Computed values

Crystal, System, Functional, Cu–F bond length [Å]
aqueous [CuF2]⁻ ion, singlet with a linear ligand arrangement, B3LYP-D4/C-PCM with no outer waters, 1.837
[CuF4]²⁻(aq), "square planar, doublet", B3LYP-D4/C-PCM with no outer waters, 1.919